| compound | space group | system | functional | work function φ [eV] |
|---|---|---|---|---|
| (110)-oriented ordered Hf0.5Ti0.5Ru surface | P4/mmm, #123 | - | DFT (r2SCAN) | 4.39 |
| (11-22)-oriented Zr5InPb3 surface | P6_3/mcm, #193 | - | DFT (r2SCAN) | 4.01 |
| Sr2Au3Zn5 | Ibam | (101) surface | DFT (r2SCAN) | 3.54 |
| (331)-oriented Co2InGe surface | Fm-3m, #225 | - | DFT (r2SCAN) | 4.49 |
| TiTaC2 | R-3m | (10-14) surface | DFT (r2SCAN) | 3.75 |
| (041)-oriented Sc6IrAg5 surface | Cmmm, #65 | - | DFT (r2SCAN) | 3.14 |
| (101)-oriented Mo2BC surface | Cmcm, #63 | - | DFT-PBEsol | 4.57 |
| (011)-oriented NaHf4N5 surface | Immm, #71 | - | DFT (r2SCAN) | 1.42 |
| (010)-oriented Co4Rh surface | P2_1/m, #11 | - | DFT (r2SCAN) | 4.92 |
| (110)-oriented VFe surface | Pm-3m, #221 | no spin | DFT (r2SCAN) | 4.49 |
| (001)-oriented LiZrSb surface | P4/nmm, #129 | - | DFT (r2SCAN) | 2.94 |
| (331)-oriented Co2VSi surface | Fm-3m, #225 | - | DFT (r2SCAN) | 4.59 |